DFT results

At the r2SCAN+SOC level, electrons in tetragonal BiOI (P4/nmm) shows a Seebeck coefficient at 600 K (doping 1e+18 per cm³) of -513 μV/K, a Seebeck coefficient at 600 K (doping 1e+19 per cm³) of -315 μV/K, a Seebeck coefficient at 600 K (doping 1e+20 per cm³) of -124 μV/K and a Seebeck coefficient at 600 K (doping 1e+21 per cm³) of -52 μV/K.

According to HSE06+SOC, electrons in rock-salt LaSb (Fm-3m) has a Seebeck coefficient at 600 K (doping 1e+18 per cm³) of -20 μV/K, a Seebeck coefficient at 600 K (doping 1e+19 per cm³) of -21 μV/K, a Seebeck coefficient at 600 K (doping 1e+20 per cm³) of -25 μV/K and a Seebeck coefficient at 600 K (doping 1e+21 per cm³) of -33 μV/K.

According to HSE06+SOC, p-type transport in Zn2AlAsO6 (C2/c, monoclinic) has a Seebeck coefficient at 600 K (doping 1e+18 per cm³) of 811 μV/K, a Seebeck coefficient at 600 K (doping 1e+19 per cm³) of 613 μV/K, a Seebeck coefficient at 600 K (doping 1e+20 per cm³) of 414 μV/K and a Seebeck coefficient at 600 K (doping 1e+21 per cm³) of 215 μV/K.

According to r2SCAN+SOC, conduction electrons in pyrite-type ruthenium disulfide (Pa-3, cubic) (remark: The undoped crystal's own electrons and holes change the coefficient by 10 μV/K or more up to 10¹⁸ per cm³ at 900 K, and the second set's often at heavier doping and lower temperature too. Those values hang on the gap, and on giving electrons and holes the same relaxation time. r2SCAN usually makes a gap too narrow. HSE06 gives these bands a gap of 1.72 eV) has a Seebeck coefficient at 600 K (doping 1e+18 per cm³) of -457 μV/K, a Seebeck coefficient at 600 K (doping 1e+19 per cm³) of -264 μV/K and a Seebeck coefficient at 600 K (doping 1e+20 per cm³) of -100 μV/K.

According to HSE06+SOC, p-type transport in As2TeSe2 (C2/m, monoclinic) has a Seebeck coefficient at 600 K (doping 1e+18 per cm³) of 628 μV/K, a Seebeck coefficient at 600 K (doping 1e+19 per cm³) of 432 μV/K, a Seebeck coefficient at 600 K (doping 1e+20 per cm³) of 248 μV/K and a Seebeck coefficient at 600 K (doping 1e+21 per cm³) of 103 μV/K.

According to HSE06+SOC, conduction electrons in titanium niobium oxide (Cm, monoclinic) has a Seebeck coefficient at 600 K (doping 1e+18 per cm³) of -584 μV/K, a Seebeck coefficient at 600 K (doping 1e+19 per cm³) of -386 μV/K, a Seebeck coefficient at 600 K (doping 1e+20 per cm³) of -195 μV/K and a Seebeck coefficient at 600 K (doping 1e+21 per cm³) of -31 μV/K.

At the r2SCAN+SOC level, conduction electrons in yttrium indium oxide (Pnma, orthorhombic) shows a Seebeck coefficient at 600 K (doping 1e+18 per cm³) of -464 μV/K, a Seebeck coefficient at 600 K (doping 1e+19 per cm³) of -270 μV/K and a Seebeck coefficient at 600 K (doping 1e+20 per cm³) of -104 μV/K.

According to r2SCAN+SOC, conduction electrons in cesium pentafluorotellurate(IV) (Pnma, orthorhombic) has a Seebeck coefficient at 600 K (doping 1e+18 per cm³) of -600 μV/K, a Seebeck coefficient at 600 K (doping 1e+19 per cm³) of -402 μV/K, a Seebeck coefficient at 600 K (doping 1e+20 per cm³) of -213 μV/K and a Seebeck coefficient at 600 K (doping 1e+21 per cm³) of -62 μV/K.

At the r2SCAN+SOC level, conduction electrons in InSnSe3 (P-1, triclinic) (remark: The undoped crystal's own electrons and holes change the coefficient by 10 μV/K or more up to 10²¹ per cm³ at 300 K, up to 10²¹ at 600 K and up to 10²¹ at 900 K, and the second set's often at heavier doping and lower temperature too. Those values, of which some even have their sign reversed, hang on the overlap, and on giving electrons and holes the same relaxation time. r2SCAN can close a real gap. HSE06 gives these bands no gap) shows a Seebeck coefficient at 600 K (doping 1e+18 per cm³) of 1 μV/K, a Seebeck coefficient at 600 K (doping 1e+19 per cm³) of 1 μV/K, a Seebeck coefficient at 600 K (doping 1e+20 per cm³) of 2 μV/K and a Seebeck coefficient at 600 K (doping 1e+21 per cm³) of 4 μV/K.

At the r2SCAN+SOC level, electrons in 3C-SiC (F-43m) shows a Seebeck coefficient at 600 K (doping 1e+18 per cm³) of -532 μV/K, a Seebeck coefficient at 600 K (doping 1e+19 per cm³) of -335 μV/K, a Seebeck coefficient at 600 K (doping 1e+20 per cm³) of -153 μV/K and a Seebeck coefficient at 600 K (doping 1e+21 per cm³) of -42 μV/K.

At the r2SCAN+SOC level, holes in Ag2PbO2 (C2/c) shows a Seebeck coefficient at 600 K (doping 1e+18 per cm³) of 707 μV/K, a Seebeck coefficient at 600 K (doping 1e+19 per cm³) of 508 μV/K, a Seebeck coefficient at 600 K (doping 1e+20 per cm³) of 311 μV/K and a Seebeck coefficient at 600 K (doping 1e+21 per cm³) of 126 μV/K.

According to r2SCAN+SOC, p-type transport in Bi(HSeO3)(SeO3) (Cc, monoclinic) has a Seebeck coefficient at 600 K (doping 1e+18 per cm³) of 776 μV/K, a Seebeck coefficient at 600 K (doping 1e+19 per cm³) of 578 μV/K, a Seebeck coefficient at 600 K (doping 1e+20 per cm³) of 380 μV/K and a Seebeck coefficient at 600 K (doping 1e+21 per cm³) of 183 μV/K.

At the r2SCAN+SOC level, holes in Sr3Si2B6O16 (P-1) (remark: The holes are so heavy that they may hop rather than move in bands, which the calculation assumes) shows a Seebeck coefficient at 600 K (doping 1e+18 per cm³) of 811 μV/K, a Seebeck coefficient at 600 K (doping 1e+19 per cm³) of 613 μV/K, a Seebeck coefficient at 600 K (doping 1e+20 per cm³) of 414 μV/K and a Seebeck coefficient at 600 K (doping 1e+21 per cm³) of 214 μV/K.

At the r2SCAN+SOC level, electrons in C4H14CaN2O7 (P-1) shows a Seebeck coefficient at 600 K (doping 1e+18 per cm³) of -708 μV/K, a Seebeck coefficient at 600 K (doping 1e+19 per cm³) of -510 μV/K, a Seebeck coefficient at 600 K (doping 1e+20 per cm³) of -311 μV/K and a Seebeck coefficient at 600 K (doping 1e+21 per cm³) of -105 μV/K.

According to r2SCAN+SOC, holes in KSb(PO4)2 (R-3) has a Seebeck coefficient at 600 K (doping 1e+18 per cm³) of 807 μV/K, a Seebeck coefficient at 600 K (doping 1e+19 per cm³) of 608 μV/K, a Seebeck coefficient at 600 K (doping 1e+20 per cm³) of 410 μV/K and a Seebeck coefficient at 600 K (doping 1e+21 per cm³) of 215 μV/K.

At the r2SCAN+SOC level, conduction electrons in Zn2Sn2SbP3 (C2, monoclinic) (remark: The undoped crystal's own electrons and holes change the coefficient by 10 μV/K or more up to 10¹⁸ per cm³ at 900 K, and the second set's often at heavier doping and lower temperature too. Those values hang on the gap, and on giving electrons and holes the same relaxation time. r2SCAN usually makes a gap too narrow. HSE06 gives these bands a gap of 1.00 eV) shows a Seebeck coefficient at 600 K (doping 1e+18 per cm³) of -368 μV/K, a Seebeck coefficient at 600 K (doping 1e+19 per cm³) of -219 μV/K and a Seebeck coefficient at 600 K (doping 1e+20 per cm³) of -130 μV/K.

At the r2SCAN+SOC level, p-type transport in BaPbSi2O6 (Cmcm, orthorhombic) shows a Seebeck coefficient at 600 K (doping 1e+18 per cm³) of 794 μV/K, a Seebeck coefficient at 600 K (doping 1e+19 per cm³) of 596 μV/K, a Seebeck coefficient at 600 K (doping 1e+20 per cm³) of 398 μV/K and a Seebeck coefficient at 600 K (doping 1e+21 per cm³) of 203 μV/K.

At the r2SCAN+SOC level, holes in Rb2PtCl6 (Fm-3m) shows a Seebeck coefficient at 600 K (doping 1e+18 per cm³) of 774 μV/K, a Seebeck coefficient at 600 K (doping 1e+19 per cm³) of 576 μV/K, a Seebeck coefficient at 600 K (doping 1e+20 per cm³) of 377 μV/K and a Seebeck coefficient at 600 K (doping 1e+21 per cm³) of 174 μV/K.

At the r2SCAN+SOC level, p-type transport in Zr2Pd2AlSb (I-42d, tetragonal) (remark: The undoped crystal's own electrons and holes change the coefficient by 10 μV/K or more up to 10¹⁹ per cm³ at 600 K and up to 10²⁰ at 900 K, and the second set's often at heavier doping and lower temperature too. Those values, of which some even have their sign reversed, hang on the gap, and on giving electrons and holes the same relaxation time. HSE06 gives these bands a gap of 0.79 eV) shows a Seebeck coefficient at 600 K (doping 1e+18 per cm³) of 258 μV/K, a Seebeck coefficient at 600 K (doping 1e+19 per cm³) of 563 μV/K, a Seebeck coefficient at 600 K (doping 1e+20 per cm³) of 375 μV/K and a Seebeck coefficient at 600 K (doping 1e+21 per cm³) of 179 μV/K.

According to r2SCAN+SOC, conduction electrons in hexagonal lithium cadmium borate has a Seebeck coefficient at 600 K (doping 1e+18 per cm³) of -492 μV/K, a Seebeck coefficient at 600 K (doping 1e+19 per cm³) of -297 μV/K and a Seebeck coefficient at 600 K (doping 1e+20 per cm³) of -123 μV/K.

According to r2SCAN+SOC, holes in Ag2Ga2Se3S (C2) (remark: The undoped crystal's own electrons and holes change the coefficient by 10 μV/K or more up to 10¹⁸ per cm³ at 900 K, and the second set's often at heavier doping and lower temperature too. Those values hang on the gap, and on giving electrons and holes the same relaxation time. r2SCAN usually makes a gap too narrow. HSE06 gives these bands a gap of 1.61 eV) has a Seebeck coefficient at 600 K (doping 1e+18 per cm³) of 640 μV/K, a Seebeck coefficient at 600 K (doping 1e+19 per cm³) of 444 μV/K, a Seebeck coefficient at 600 K (doping 1e+20 per cm³) of 265 μV/K and a Seebeck coefficient at 600 K (doping 1e+21 per cm³) of 128 μV/K.

At the HSE06+SOC level, p-type transport in Ca2BN2F (Pnma, orthorhombic) shows a Seebeck coefficient at 600 K (doping 1e+18 per cm³) of 611 μV/K, a Seebeck coefficient at 600 K (doping 1e+19 per cm³) of 413 μV/K, a Seebeck coefficient at 600 K (doping 1e+20 per cm³) of 221 μV/K and a Seebeck coefficient at 600 K (doping 1e+21 per cm³) of 64 μV/K.

At the HSE06+SOC level, p-type transport in Ti(PO4)F (C2/c, monoclinic) shows a Seebeck coefficient at 600 K (doping 1e+18 per cm³) of 818 μV/K, a Seebeck coefficient at 600 K (doping 1e+19 per cm³) of 620 μV/K, a Seebeck coefficient at 600 K (doping 1e+20 per cm³) of 422 μV/K and a Seebeck coefficient at 600 K (doping 1e+21 per cm³) of 225 μV/K.

At the r2SCAN+SOC level, electrons in BiNbO4 (I41/a) shows a Seebeck coefficient at 600 K (doping 1e+18 per cm³) of -801 μV/K, a Seebeck coefficient at 600 K (doping 1e+19 per cm³) of -602 μV/K, a Seebeck coefficient at 600 K (doping 1e+20 per cm³) of -404 μV/K and a Seebeck coefficient at 600 K (doping 1e+21 per cm³) of -206 μV/K.

According to r2SCAN+SOC, electrons in Ba(NH3)(BH4)2 (Pnma) has a Seebeck coefficient at 600 K (doping 1e+18 per cm³) of -730 μV/K, a Seebeck coefficient at 600 K (doping 1e+19 per cm³) of -532 μV/K, a Seebeck coefficient at 600 K (doping 1e+20 per cm³) of -334 μV/K and a Seebeck coefficient at 600 K (doping 1e+21 per cm³) of -133 μV/K.

According to HSE06+SOC, p-type transport in HgSnS (Cmcm, orthorhombic) has a Seebeck coefficient at 600 K (doping 1e+18 per cm³) of -18 μV/K, a Seebeck coefficient at 600 K (doping 1e+19 per cm³) of -17 μV/K, a Seebeck coefficient at 600 K (doping 1e+20 per cm³) of -5 μV/K and a Seebeck coefficient at 600 K (doping 1e+21 per cm³) of 27 μV/K.

At the HSE06+SOC level, holes in Ca2TiSnSi2O10 (P-1) shows a Seebeck coefficient at 600 K (doping 1e+18 per cm³) of 796 μV/K, a Seebeck coefficient at 600 K (doping 1e+19 per cm³) of 597 μV/K, a Seebeck coefficient at 600 K (doping 1e+20 per cm³) of 399 μV/K and a Seebeck coefficient at 600 K (doping 1e+21 per cm³) of 199 μV/K.

According to HSE06+SOC, p-type transport in ordered Ba0.5Sr0.5S (R-3m, rhombohedral) has a Seebeck coefficient at 600 K (doping 1e+18 per cm³) of 684 μV/K, a Seebeck coefficient at 600 K (doping 1e+19 per cm³) of 487 μV/K, a Seebeck coefficient at 600 K (doping 1e+20 per cm³) of 296 μV/K and a Seebeck coefficient at 600 K (doping 1e+21 per cm³) of 149 μV/K.

At the r2SCAN+SOC level, p-type transport in double perovskite Sr2InTaO6 shows a Seebeck coefficient at 600 K (doping 1e+18 per cm³) of 831 μV/K, a Seebeck coefficient at 600 K (doping 1e+19 per cm³) of 632 μV/K, a Seebeck coefficient at 600 K (doping 1e+20 per cm³) of 434 μV/K and a Seebeck coefficient at 600 K (doping 1e+21 per cm³) of 239 μV/K.

At the HSE06+SOC level, electrons in Ca3SiN3F (C2/c) shows a Seebeck coefficient at 600 K (doping 1e+18 per cm³) of -488 μV/K, a Seebeck coefficient at 600 K (doping 1e+19 per cm³) of -293 μV/K and a Seebeck coefficient at 600 K (doping 1e+20 per cm³) of -119 μV/K.

According to r2SCAN+SOC, electrons in PdP2 (C2/c) (remark: The undoped crystal's own electrons and holes change the coefficient by 10 μV/K or more up to 10¹⁸ per cm³ at 600 K and up to 10¹⁹ at 900 K, and the second set's often at heavier doping and lower temperature too. Those values hang on the gap, and on giving electrons and holes the same relaxation time. r2SCAN usually makes a gap too narrow. HSE06 gives these bands a gap of 0.99 eV) has a Seebeck coefficient at 600 K (doping 1e+18 per cm³) of -457 μV/K, a Seebeck coefficient at 600 K (doping 1e+19 per cm³) of -374 μV/K, a Seebeck coefficient at 600 K (doping 1e+20 per cm³) of -207 μV/K and a Seebeck coefficient at 600 K (doping 1e+21 per cm³) of -82 μV/K.

According to HSE06+SOC, holes in YAuPb (F-43m) has a Seebeck coefficient at 600 K (doping 1e+18 per cm³) of -39 μV/K, a Seebeck coefficient at 600 K (doping 1e+19 per cm³) of -34 μV/K, a Seebeck coefficient at 600 K (doping 1e+20 per cm³) of 18 μV/K and a Seebeck coefficient at 600 K (doping 1e+21 per cm³) of 37 μV/K.